Simulation summary

formula  symmetry  theory  lattice thermal conductivity along the most conductive direction at 300 K (r2SCAN) [W/mK]
WMgCaBaN₄  No. 2  r²SCAN  5.44